Simulation summary

compound  symmetry  theory  remark  energy relative to the composition-weighted average of ScCu4Sn and ScAu4Sn in their F-43m forms [meV/atom]
ScCu2Au2Sn  Imm2  r²SCAN  doubtful: the cell and its end members may not have kept one structure  -46.61